Calculated properties

| Formula | System | Method | Remark | Vacuum level difference between the polar faces (positive minus negative) [eV] |
|---|---|---|---|---|
| polar o-phase (Pca21) ZrO2 (011) film with 8 layers of metal ions and vacuum on both sides | polarization along c, H2O adsorbed on both sides, 5 per side per 38 Å² surface cell | LDA on r²SCAN+rVV10 geometries | not checked against measurements; some molecules are loosely bound and turn easily; sensitive to the arrangement of H | -1.92 |
| a free-standing (101) film of 8 cation layers cut from polar orthorhombic (Pca21) HfO2 | polar axis c, with 3 × (O replaced by NH) on each face per 36 Å² cell | PBEsol on r²SCAN+rVV10 geometries | not checked against measurements; it may have no barrier to the lower form; sensitive to the arrangement of H; only metastable | -1.67 |
| a free-standing (011) film of 8 cation layers cut from polar orthorhombic (Pca21) Hf0.5Zr0.5O2 | polar axis c, Hf and Zr in alternate planes, at -1.5% biaxial strain, with 1 × (OH⁻ added on the positive face and H⁺ added on the negative face) per 36 Å² cell | PBEsol on r²SCAN+rVV10 geometries | not checked against measurements; sensitive to the arrangement of H | 0.80 |